gaseous TaCl5, name: tantalum pentachloride by binary-encounter-Bethe (BEB) theory on Hartree-Fock orbitals with an ωB97M-V threshold (remark: not checked against measurements; Hartree-Fock's electronic state may differ from DFT's) => rate coefficient for ionization by electron impact (Maxwell–Boltzmann distribution, k_BT_e = 2 eV) 2.3e-16 m³/s, rate coefficient for ionization by electron impact (Maxwell–Boltzmann distribution, k_BT_e = 3 eV) 2.5e-15 m³/s, rate coefficient for ionization by electron impact (Maxwell–Boltzmann distribution, k_BT_e = 5 eV) 2e-14 m³/s, rate coefficient for ionization by electron impact (Maxwell–Boltzmann distribution, k_BT_e = 10 eV) 1.2e-13 m³/s
AlB2-type MgB₂ by PBEsol + Boltzmann transport with electron-phonon scattering (remark: the same calculation in r2SCAN missed its lab check; the phonons aren't converged) => ρ_ph along the a axis at 295 K 5.75 micro-ohm cm, ρ_c(295 K), phonon-limited 5.35 micro-ohm cm, electron-phonon resistivity ρ_e-ph at 295 K (inverse of the orientationally averaged conductivity) 5.61 micro-ohm cm, phonon-limited electron mean free path at 295 K, calculated as ρλ divided by the phonon-limited resistivity 16.2 nm
In-Zn-O in the amorphous phase (In:Zn at. ratio 2:1), H atom (neighbours In at 1.88 Å (which has 4 O), In at 2.00 Å (5 O); nearest O at 2.78 and 2.88 Å) at an O vacancy holding one H (charge +1; as H on metal; the missing O was bonded to 3 In; nearest metals In at 2.0 Å, In at 2.1 Å, In at 2.8 Å, In at 3.3 Å and In at 3.7 Å) by HSE06 on r²SCAN geometries (remark: such values missed their lab check, which had only other elements; a learned potential made the glass) => ²H quadrupole coupling C_Q (eQV_zz/h) 0.069 MHz, EFG asymmetry parameter η 0.03
gas-phase conversion of SiF₄ to SiH₃SiF₃ via silylation by SiH₄ with release of HF by transition-state theory with Eckart tunneling on PW6B95-D3(BJ)//ωB97X-D3(BJ) (remark: not checked against measurements) => log10 k at 100 °C (high-pressure limit, k in cm³ molecule⁻¹ s⁻¹) -52.1, log10 k at 200 °C (high-pressure limit, k in cm³ molecule⁻¹ s⁻¹) -43.7, log10 k at 300 °C (high-pressure limit, k in cm³ molecule⁻¹ s⁻¹) -38.1, log10 k at 400 °C (high-pressure limit, k in cm³ molecule⁻¹ s⁻¹) -34.2
Os₂Al₃-type Ru₂Al₃(110)/8 Cl atoms per nm²/Os₂Al₃-type Ru₂Al₃(110) junction, bottom-up layer sequence, 0° between close-packed rows by RPBE (remark: the same calculation in r2SCAN missed its lab check; an idealized interface; a small or negative work is unsure) => separation energy per unit area at the weakest plane -0.07 J/m^2
gas-phase EI fragmentation TiHF + e⁻ → [TiH]⁺ + F + 2e⁻ by CCSD(T)//ωB97X-D3(BJ) (remark: not checked against measurements) => thermochemical threshold at 0 K 13.05 eV
one H2O molecule on free-standing pristine monolayer InSe by HSE06-D3(BJ) on r²SCAN+rVV10 geometries (remark: r2SCAN+rVV10 missed its lab check on the few such cases measured; an electronic state is unsure) => energy at the minimum within the aperture relative to the separated gas and sheet 1.00 eV
amorphous-phase InGaZnO₄, Ga atom (bonded to 4 O; 2.87 Å from the defect) at interstitial H (charge -1; as H on metal; nearest metals In at 1.7 Å, Ga at 1.9 Å, Ga at 2.9 Å, In at 3.4 Å and In at 3.5 Å) by DFT (r2SCAN) (remark: such values missed their lab check; a learned potential made the glass; usually not the lowest form at this charge) => quadrupole interaction constant C_Q of the ⁷¹Ga nucleus 18.9 MHz, EFG asymmetry parameter η 0.22
a-Si₃N₄ with 4.3 NH₂/nm² and 4.3 NH/nm², reaction N-H* + MoCl5 → N-MoCl4* + HCl at a full inhibitor layer of benzotriazole (bound by benzotriazole + NH2* → C6H4N3* + NH3; 3.4 per nm²), less one molecule per cell,, surface cell area 1.16 nm², p = 10 Pa by transition-state theory on HSE06-D3(BJ)//r²SCAN+rVV10 (remark: not checked against measurements; from a constrained structure, not a true saddle; its edge-sharing tetrahedra may be unusually reactive; one patch of a glass that a learned potential made; the products lie above the transition state; the slab has a lower form; with estimated vibrations) => log10 of the net rate per site in s⁻¹ at 250 °C, ignoring competing reactions 4.1, log10 of the net rate per site in s⁻¹ at 400 °C, ignoring competing reactions 4.0, log10 of the net rate per site in s⁻¹ at 550 °C, ignoring competing reactions 3.5
perovskite KNbO3, (001) film at -1% biaxial strain, space group P4mm, pseudocubic axes a ≤ b by DFT (LDA) (remark: not checked against measurements; functionals give different space groups; the cell is polar, so this may be a frozen ferroelectric's response) => polarization P from ionic displacements and formal charges 20.9 μC/cm²
amorphous In-Ga-Zn oxide (In:Ga:Zn = 1:2:1), In atom (bonded to 5 O; to 6 O without the defect; 2.95 Å from the defect) at an O vacancy holding one H (charge +1; as H on metal; the missing O was bonded to 1 In, 1 Ga and 1 Zn; nearest metals Ga at 1.7 Å, Zn at 1.9 Å, In at 2.9 Å, Zn at 3.5 Å and Ga at 3.5 Å) by DFT (r2SCAN) (remark: not checked against measurements; a learned potential made the glass; includes a lasting rearrangement of the glass; without the cell's charged background, about 0.2 eV higher per unit of positive charge; with the core hole its sign may differ) => initial-state In 1s core-level binding energy shift relative to the In average in the defect-free film 0.02 eV, In 1s BE shift (initial state only, same atom, defective minus pristine) 0.08 eV
a free-standing (011) film of 8 cation layers cut from polar orthorhombic (Pca21) ZrO2, polar axis c, 1×2 cell, with 3 × (OH⁻ added on the positive face and H⁺ added on the negative face) per 76 Å² cell by r²SCAN+rVV10 (remark: not checked against measurements; it may have no barrier to the lower form; only metastable) => ⟨d_bond⟩ in cation layer 1 from the P+ face 2.086 Å, ⟨d_bond⟩ in cation layer 2 from the P+ face 2.152 Å, ⟨d_bond⟩ in cation layer 3 from the P+ face 2.154 Å, ⟨d_bond⟩ in cation layer 4 from the P+ face 2.164 Å, ⟨d_bond⟩ in cation layer 5 from the P+ face 2.160 Å, ⟨d_bond⟩ in cation layer 6 from the P+ face 2.148 Å
MoP (P6̄m2), Cu diffusion by exchange with a vacancy, substitutional on the P site, paired with a P vacancy, chemical potentials limited by the elemental phases or spontaneous vacancy formation, competing compounds neglected by optB86b-vdW on r²SCAN geometries (remark: the same calculation in r2SCAN missed its lab check; diffusion in real samples may be far faster) => diffusion activation energy at the equilibrium vacancy concentration under Mo-rich conditions 3.68 eV, diffusion activation energy at the equilibrium vacancy concentration under P-rich conditions 5.05 eV
gas-phase reaction Al(CH3)Cl2 → AlCl + CH3Cl by optB88-vdW//PBE0-D3(BJ) (remark: not checked against measurements) => Δ_rH(298 K) 271.9 kJ/mol
hydroxylated (101) surface of α-cristobalite SiO₂ with 4.9 single silanol groups nm⁻², etch step (*O)2SiF2 + HCl(g) → (*O)SiClF2 + *OH (HCl breaking the Si-O back bond; once the site has reacted with 1 HF), lateral cell area of 1.63 nm² by transition-state theory on ωB97M-V//r²SCAN+rVV10 with a CCSD(T) cluster correction (remark: r2SCAN+rVV10 missed its lab check on barriers) => log10 of the rate of passing over the activation barrier in s⁻¹ per available site, gas reactant at 1 Torr, 25 °C -21.6, log10 of the rate of passing over the activation barrier in s⁻¹ per available site, gas reactant at 1 Torr, 250 °C -11.4, log10 of the rate of passing over the activation barrier in s⁻¹ per available site, gas reactant at 1 Torr, 600 °C -5.9, log10 of the rate constant (s⁻¹) from the adsorbed state at 25 °C -18.5, log10 of the rate constant (s⁻¹) from the adsorbed state at 250 °C -5.5, log10 of the rate constant (s⁻¹) from the adsorbed state at 600 °C 1.4
(1,5-cyclooctadiene)(ethylcyclopentadienyl)iridium adsorbed on bare Ir(111), molecularly adsorbed at 0.63 per nm² by r²SCAN+rVV10 (remark: this method missed its lab check) => adsorption energy (negative if bound) -1.59 eV
zincite (ZnO), N substituting for O neighboring Cu substituting for Zn (NO–CuZn), charge 0, spin 1, about C1 symmetry, nucleus: Cu with 1 N at 1.82 Å and 3 O at 1.98 to 2.02 Å, part of the defect and with the most spin by DD-PBE0 on HSE06 geometries (remark: transition-metal guests' couplings missed their lab check; much of the isotropic part may be the PAW potential's error; the orbital term is left out, and may be large) => A_iso(⁶³Cu) -93.6 MHz
unsupported 8-cation-layer Hf₀.₅Zr₀.₅O₂ (1̄01) slab cleaved from the monoclinic P21/c phase, 4 H₂O adsorbed on each side of the slab per 35 Å² cell, alternating Hf and Zr cation planes by r²SCAN+rVV10 (remark: not checked against measurements; some molecules are loosely bound and turn easily; sensitive to the arrangement of H; the k-mesh can miss a band edge) => χ (bulk CBM, two-surface average) 2.68 eV
bare Mo(110) slab, Cl atom (bonded to 3 Mo of the surface; one of 2 alike) of reacted SiH2Cl2 (split into SiH2 (on Mo) and 2 × Cl (on Mo)), at a coverage of 0.89/nm² by r²SCAN ΔSCF on r²SCAN+rVV10 geometries (remark: its lab check passed, but had no case like this; other products may be lower) => Cl 2p3/2 binding energy (referenced to the Fermi level, calibrated to one measured line) 199.34 eV
bare C54-TiSi2(001), etch step CCl4(g) → CCl (on 2 Si and 1 Ti) + Cl (on 1 Si and 1 Ti) + 2 Cl (each on 1 Ti) (CCl4 breaking its C-Cl bond), lateral cell area of 1.57 nm² by rev-vdW-DF2//r²SCAN+rVV10 (remark: not checked against measurements; the surface is metastable, as it has a lower form) => energy of the product relative to the separated reactants -7.80 eV
CF4 adsorbed on bare Cu(111), coverage 1.14 per nm², intact by r²SCAN+rVV10 => net charge of the adsorbed species by Bader partitioning -0.04 e, ΔΦ_ads -0.15 eV
isolated Ca⁰–Ge⁰ atom pair, state: lowest found, energy reference: free atoms by scalar-relativistic PBE0 (remark: not checked against measurements) => interaction energy at a separation of 1.8 Å 4.286 eV, interaction energy at a separation of 2 Å 1.744 eV, interaction energy at a separation of 2.2 Å 0.071 eV, interaction energy at a separation of 2.4 Å -1.010 eV
a free-standing (110) film of 6 cation layers cut from tetragonal (P42/nmc) HfO2, indexed on a 3.6 × 3.6 × 5.2 Å cell, with 3 H2O taken up on each face per 26 Å² cell by PBEsol on r²SCAN+rVV10 geometries (remark: the same calculation in r2SCAN+rVV10 missed its lab check; the bare film was held to its symmetry) => adsorption energy per H₂O relative to the bare film (negative if favorable) -1.411 eV
ferroelectric orthorhombic (Pca2_1) HfO₂ with 3.12% uncompensated oxygen vacancies (per O site), (111) film at -2% biaxial strain, Hf32O62 cell, uniform polarization reversal with oxygen crossing the cation planes, through Pbcm by r²SCAN+rVV10 (remark: not checked against measurements) => polarization switching barrier 130.8 meV per formula unit, energy difference between the reversed and initial states at fixed dopant positions 0.0 meV per formula unit, ferroelectric polarization P_s along c, half of the total reversal 2P_s 64.6 μC/cm², spontaneous polarisation normal to the film surface, P_s,⊥ 38.6 μC/cm²
V_W–V_Se divacancy in free-standing monolayer 2H-WSe₂ by rev-vdW-DF2 (remark: such values missed their lab check) => (-2/-1) level relative to the valence band maximum 1.71 eV, (-2/-1) level's depth below the conduction band minimum -0.11 eV, ε(-1/-2) − E_vac -3.60 eV
4H-SiC (P63mc), F on C's site next to interstitial F, 4H polytype, charge +1, spin 1/2, on the quasi-cubic site of C, about C1 symmetry, nucleus: Si with 4 C at 1.89 to 1.91 Å, 3.26 Å from the atom with the most spin by hybrid DFT (HSE06) (remark: probably depends on the cell's size) => spin-up minus spin-down electron count in the atom's Voronoi cell 0.017 electrons, site-projected net spin of s character (PAW sphere) 0.014 electrons, site-projected net spin of p character (PAW sphere) 0.001 electrons, d contribution to the site's PAW-sphere spin magnetisation 0.001 electrons
otherwise H-covered Si(001)-2×1, reaction SiH2Cl2(g) → SiH2Cl* + Cl* (dissociative adsorption) at neighbouring atoms of two dimers in one row (bare Si and bare Si), 2.36 nm² cell by r²SCAN+rVV10 => d(Si-Si) of the new bond, product 2.35 Å, d_Cl-Si (new bond, final state) 2.09 Å
amorphous Al2O3 with 7.2 OH per nm², reaction O-H* + Mo(PhEt)2 → O-Mo(PhEt)(PhEt·H)* (Mo(PhEt)2 = bis(ethylbenzene)molybdenum) at a full inhibitor layer of butylphosphonic acid (bound by BuPO3H2 + OH* → PC4H10O3* + H2O; 5.4 per nm²), less one molecule per cell,, 1.11 nm² cell, gas at 10 Pa by transition-state theory on r²SCAN+rVV10 (remark: not checked against measurements; crowded by its periodic images; from a constrained structure, not a true saddle; one patch of a glass that a learned potential made; the reference layer relaxed to a lower form; the slab has a lower form; with estimated vibrations) => log10(A / s⁻¹) for the reaction from the adsorbed state at 250 °C 12.2, log10 of the surface reaction rate constant relative to the adsorbed state, k in s⁻¹, T = 250 °C -68.4
isolated F⁰–Cd⁰ atom pair, lowest-energy state found, zero impact parameter, as a function of c.m. collision energy by scalar-relativistic r²SCAN (remark: not checked against measurements) => minimum interatomic separation R_min in a collision at 1000 eV 0.4766 Å, minimum interatomic separation R_min in a collision at 3000 eV 0.3103 Å
beta-Ga₂O₃, B substituting for Ga (BGa), 4i lattice site, nearest-neighbour shell of 4 O atoms, mean separation 1.85 Å by DFT (r2SCAN) => number of unpaired electrons (q = +1) 1, number of unpaired electrons (q = 0) 0.0
polar o-Hf₀.₅Zr₀.₅O₂ with 6.25% of the cations replaced by Ca and 3.12% of the O sites left vacant as compensation, (111) film with ε_xx = ε_yy = -2% in the film plane, one quasirandom Hf₁₅Zr₁₅Ca₂O₆₂ supercell, monodomain, index 1 for the long axis, index 3 for the polarization direction relative to fluorite by DFT (PBEsol) (remark: not checked against measurements) => C11 378 GPa, C22 365 GPa, C33 366 GPa, C23 129 GPa, C13 136 GPa, C12 165 GPa
Si vacancy near the interface of SiO2 on Si(001) under 1.5% biaxial compression, 2.1 Å into the Si from interface 1, Si coordination 4 by TASK (remark: one site in one model; shallow levels aren't counted) => energetically favored charge state with E_F at the VBM of silicon 1 e, most stable charge state for a Fermi level at the Si conduction-band edge -2 e